[DFT (PBE)] Y7Pt3 in #186: magnetic moment = 0.19 Bohr magnetons per atom
[DFT (r2SCAN)] FeIr3 in Cmmm: volume per atom = 13.8 Å³/atom